First-principles data

We ran vdW-DF3-opt1 on ZrVNbN3 (P3m1) (on the lattice of ZrTiNbN3) and found that its electronic DOS in a window of about ±0.2 eV centered on the Fermi energy is 0.618 states/eV per atom.